{"formula": "cyclo-C(CH3)CH2CH2CHCH_ads at the Ir(211) surface", "xc": "rev-vdW-DF2", "shortest bond from adsorbate C to surface Ir [Å]": 2.11, "longest C-C bond length within the adsorbate [Å]": 1.55}